Computed values

heavily doped AlP (F-43m) with 3.12% substitution of Al by Sn ([Sn] = 7.6×10²⁰ cm⁻³), periodic array of neutral dopants, at the undoped r2SCAN lattice, no spin-orbit coupling by r²SCAN (remark: not checked against measurements) -> number of conduction-band electrons per donor 1
Ga-doped MgZnO2 (Pmc2₁) with 3.12% of the Mg sites replaced by Ga (6.6×10²⁰ cm⁻³), ordered alloy, periodic array of neutral dopants, at the undoped r2SCAN lattice, no spin-orbit coupling by TASK on r²SCAN geometries (remark: not checked against measurements) -> number of conduction-band electrons per donor 1